1. gaseous TeO2, name: tellurium dioxide: G0W0@ωB97X-D3(BJ)//ωB97X-D3(BJ) (remark: not checked against measurements) IE of occupied level 8, numbered from the top with degenerate levels merged 30.1 eV